a-Si3N4 with 4.3 NH2/nm² and 4.3 NH/nm², reaction [C2F3O2]* + Mo(CO)6 → [C2F3O2]Mo(CO)5* + CO at a full inhibitor layer of CF3COOH (bound by CF3COOH + NH2* → C2O2F3* + NH3; 3.4 per nm²), surface cell area 1.16 nm² by rev-vdW-DF2//r²SCAN+rVV10 (remark: not checked against measurements; its edge-sharing tetrahedra may be unusually reactive; one patch of a glass that a learned potential made; the slab has a lower form) => ETS relative to the separated reactants 0.98 eV, activation energy from the adsorbed state 1.38 eV, ΔE_rxn (separated reactants → adsorbed products) 0.76 eV, reaction energy from the separated reactants to the separated products 0.76 eV
amorphous In-Ga-Zn oxide (In:Ga:Zn = 2:1:1), Ga atom (neighbours O at 1.85, 1.89, 2.01 and 2.16 Å; nearest metal In at 3.00 Å; 1.78 Å from the defect) with the most spin in its sphere at an O vacancy (charge +1; the missing O was bonded to 1 In, 1 Ga and 1 Zn; nearest metals Ga at 1.8 Å, In at 2.3 Å, Zn at 2.6 Å, Ga at 3.4 Å and Zn at 3.5 Å) by HSE06 on r²SCAN geometries (remark: not checked against measurements; a learned potential made the glass; it may ionize in a larger cell; this method's Ga and In couplings were 30 to 70% too small in two measured radicals; the isotropic part lacks core polarization; this form is never the stable one in HSE06) => ⁶⁹Ga isotropic HFC constant 1863 MHz, principal ⁶⁹Ga hyperfine coupling constant of smallest magnitude 1809 MHz, ⁶⁹Ga hyperfine coupling Ayy (intermediate-magnitude principal value) 1811 MHz, gallium-69 principal hyperfine parameter A of largest magnitude 1971 MHz
Hf atom in an interstitial position near the boundary between monoclinic HfO2(001) and amorphous SiO2, 1.1 Å from interface 2 in a-SiO2, bonded to 5 O for q = +4 and to 6 O for q = -2 by HSE06 hybrid DFT (remark: one site in one model; the defect moves or rebonds away from this site) => total spin moment in charge state -1 1 μB, minimum bond length at the Hf atom (Hf–O bond), charge state -1 1.949 Å, net atomic charge on the Hf atom from IAO population analysis, charge state -1 1.59 e, Hirshfeld spin moment of the Si atom carrying the most spin, charge state -1 0.45 μB
a-HfO2 functionalized with OH at 6.7 groups/nm², surface Hf atom (bonded to 6 O, and to N of the adsorbate; 3.2 Å below the adsorbate-free surface's top heavy atom) beside intact adsorbed pyridine, coverage 0.84 × 10¹⁴ cm⁻² by r²SCAN+rVV10 (remark: one small patch, and a learned potential made the glass) => min. Hf-O bond distance 2.01 Å, maximum bond distance r_max(Hf–O) 2.30 Å, Hf(surface)-N(adsorbate) bond distance 2.52 Å
aqueous cleavage of the Ga-O bond of Ga(OH)2(H2O)-OZn(OH)(H2O)2 (a cluster model of an oxide of In, Ga, Zn or Sn, such as IGZO or ITO) by oxalic acid, explicit solvation by 3 further H2O, 1 mol dm⁻³ etchant, mechanism in which the metal first coordinates the new ligand by LC-ωPBE-D3(BJ)/SMD//B3LYP-D4 (remark: this method missed its lab check; rough, as its top isn't a saddle; the metal has fewer neighbors than in many solids, so may react far more easily than its film; the metal may hold too few waters; ωB97M-V's barriers on metals are below measured ones; forms with a further bridge, which can be much lower, were left out) => Gibbs free energy barrier at 25 °C (largest rise from the reactants or any preceding minimum) 40.9 kJ mol⁻¹, log10 k (Eyring, per bond, k in s⁻¹, 25 °C, 1 M etchant) 5.6
gaseous SiI, name: iodosilylidyne radical by binary-encounter-Bethe (BEB) theory on Hartree-Fock orbitals with an ωB97M-V threshold (remark: not checked against measurements) => 50 eV total electron ionisation (EI) cross-section 9.65 Å², 70 eV total electron ionisation (EI) cross-section 9.26 Å², 100 eV total electron ionisation (EI) cross-section 8.29 Å², 200 eV total electron ionisation (EI) cross-section 5.85 Å², 500 eV total electron ionisation (EI) cross-section 3.14 Å², 1000 eV total electron ionisation (EI) cross-section 1.83 Å²
clean NiSi(010) slab (Miller indices referred to the Pnma cell with b shortest), surface Ni atom (bonded to 4 Si, and to 2 C of the adsorbate; 0.2 Å above the adsorbate-free surface's top heavy atom) beside intact adsorbed aniline, coverage 0.89 × 10¹⁴ cm⁻² by RPBE ΔSCF on r²SCAN+rVV10 geometries (remark: its lab check passed, but had no case like this; the thin slab distorts; the surface is metastable, as it has a lower form) => Ni 2p3/2 core-level shift with respect to the substrate line -0.55 eV
bixbyite In2O3 (Ia-3), F on O's site next to a vacancy of In, charge -1, spin 1/2, on the In site with 6 O at a mean 2.19 Å, about C1 symmetry, nucleus: In with 6 O at 2.11 to 2.27 Å, 2.27 Å from the atom with the most spin by r²SCAN on HSE06 geometries (remark: this charge is never the stable one; the isotropic part lacks core polarization) => isotropic hyperfine coupling constant a_iso for ¹¹⁵In -67.7 MHz, ¹¹⁵In dipolar hyperfine coupling T (A∥ = A_iso + 2T) -2.65 MHz
gas-phase reaction VO(OH)3 → VO(OH)2 + OH by r²SCAN-D4//PBE0-D3(BJ) (remark: not checked against measurements) => bond dissociation enthalpy (BDE) at 298 K 420.3 kJ mol⁻¹
coincidence interface of C54 TiSi2(001) with Si-terminated 3C-SiC(111), 3:7 commensurate surface cells, twist angle 10.7°, in-plane strains of 1.6% and 1% in SiC, axes chosen so that a < b < c by RPBE (remark: the same calculation in r2SCAN missed its lab check; an idealized interface; its electronic or magnetic state is unsure) => W_adh 2.49 J/m2, work of separation with each face keeping its interfacial atoms 2.53 J/m2
a vacancy of B beside a vacancy of N in free-standing monolayer h-BN by HSE06 hybrid DFT (remark: such values missed their lab check) => (+/0) defect level above the top of the valence band -0.24 eV, defect level ε(+1/0) with respect to the vacuum level -6.81 eV, (0/−) defect level above the top of the valence band 3.05 eV, defect level ε(0/-1) with respect to the vacuum level -3.52 eV
gas-phase dissociative electron attachment e⁻ + 1,2,4,5-C6H2F4 → C6H2F3 (SMILES Fc1[c]cc(F)c(F)c1) + F⁻, parent molecule: 1,2,4,5-tetrafluorobenzene by B2GP-PLYP-D3(BJ)//ωB97X-D3(BJ) (remark: not checked against measurements) => thermodynamic threshold energy at 0 K 1.96 eV
adsorbate cyclo[CCCHCHCCCHCH] on an IrAl(110) slab with Al and Ir both in the terminating layer by optB88-vdW//rev-vdW-DF2 (remark: the same calculation in rev-vdW-DF2 missed its lab check) => formation energy ΔEf with respect to gaseous CH4 and H2 10.22 eV
clean Cu(111), inhibitor layer of methanethiol (bound by MeSH → CH3S* + ½ H2), surface cell area 1.48 nm² by optB88-vdW//r²SCAN+rVV10 (remark: r2SCAN+rVV10 missed its lab check on layers' densities and losses) => θ_sat, until sites run out or further molecules gain over 0.9 eV less than the first 6.1 molecules per nm²
reaction Al(C2H5)3* → Al(C2H5)2* + C2H5* on Al-terminated θ-CuAl2(001) precovered with 2.2 dmap per nm², 1.83 nm² cell, dmap: 1-dimethylamino-2-propoxide by r²SCAN+rVV10//rev-vdW-DF2 (remark: the same calculation in rev-vdW-DF2 missed its lab check on clean surfaces' barriers; the surface itself rearranges; it may split as it lands; the layer rearranges into a higher form than its reference, and a lower one may exist) => barrier height from the adsorbed reactant to the transition state 1.37 eV
solid Ti(C15H28N3)(NMe2)3 (C15H28N3 has SMILES CN(C)C(=NC1CCCCC1)[N-]C1CCCCC1), molecular crystal, sp. gr. P21/c, Z(primitive) = 4 by r²SCAN+rVV10//rev-vdW-DF2 (remark: the same calculation in rev-vdW-DF2 missed its lab check on differences between like compounds; melting and decomposition are ignored) => log10 of the vapor pressure in Pa at 25 °C -6.4, log10 of the vapor pressure in Pa at 100 °C -1.3, log10 of the vapor pressure in Pa at 150 °C 1.1, log10 of the vapor pressure in Pa at 200 °C 2.9, temperature at which the vapour pressure of the solid reaches 1 Torr 450 K
Y in place of Hf paired with a vacancy of O at the 180° domain wall on (010) in polar orthorhombic (Pca21) HfO2, with the tetragonal pattern reversed and the polar layers in register, which is locally Pbca, charge +1, defect at (0, 0, 0) and (0.25, -0.25, 0.25) of the non-polar parent's cell, 3-fold O site, one defect per 53 Å² of wall by r²SCAN on r²SCAN+rVV10 geometries (remark: not checked against measurements; uncorrected for its images' field, which can attract the wall) => defect binding energy at the domain wall, where positive values favor binding -0.031 eV, absolute energy difference between the two domains 0.235 eV
Nb(110) with 7.3 F per nm² on its terrace, etch step *NbO + *F → NbOF(g) (the Nb is an adatom, and takes F from the terrace), 1.23 nm² cell by RPBE//r²SCAN+rVV10 (remark: not checked against measurements; its electronic state is in doubt) => E_act 0.29 eV
BaTaSe3 (P63/mmc), r2SCAN structure by HSE06 hybrid DFT (remark: without dispersion, so weakly bound layers or chains may lie too far apart) => mean Fermi velocity vF 6.70 ×10⁵ m/s
polar orthorhombic (Pca21) ZrO2 with Sc on 12.5% of the cation sites and Ta on 12.5% of the cation sites, stress-free, one quasi-random Zr24Sc4Ta4O64 cell, uniform polarization reversal with oxygen crossing the cation planes, through Pbcm by r2SCAN meta-GGA (remark: the same calculation in r2SCAN+rVV10 missed its lab check; real films switch at far lower fields) => forward-switching intrinsic Ec, from the steepest gradient of the energy–polarization path 16.2 MV/cm, intrinsic coercive field for backward switching, from the steepest slope of the energy path 15.3 MV/cm
unsupported (001) nanosheet of 5 cation layers taken from the Pbcn polymorph of TiO2 (isostructural with α-PbO2), Miller indices referred to a 4.5 × 5.5 × 4.9 Å cell, clean surface by HSE06 on r²SCAN+rVV10 geometries (remark: not checked against measurements) => specific surface energy (mean of both faces) 1.21 J/m2, vacuum-level difference ΔE_vac between the two sides (absolute value) 0.00 eV
HfN (Fm-3m), Co replacing N (Co_{N}), rich limits from the elemental reference phases or the onset of spontaneous vacancy formation, neglecting secondary compound phases by r2SCAN meta-GGA (remark: not checked against measurements) => E_sol(Co), Hf-rich, μ_Co = E_bulk(Co) 1.92 eV, E_sol(Co), N-rich, μ_Co = E_bulk(Co) 2.80 eV
reaction Ru(acac)2(CO)* → Ru(acac)2* + CO* on Ru(0001), acac: acetylacetonate by r²SCAN+rVV10//rev-vdW-DF2 (remark: the same calculation in rev-vdW-DF2 missed its lab check) => barrier height from the adsorbed reactant to the transition state 0.61 eV
clean Si(001)-(2×1), reaction SiH2Cl2(g) → SiHCl2* + H* (dissociative adsorption; SiHCl2 goes to the Si atom and H to the Ga atom) at the two atoms of one dimer (bare Si and bare Ga), 2.36 nm² supercell by r²SCAN+rVV10 (remark: this method missed its lab check on barriers) => activation barrier relative to the adsorbed state 0.70 eV, ETS relative to separated reactants 0.18 eV, backward reaction barrier 1.67 eV, overall energy barrier (largest rise from any state to a later one) 0.70 eV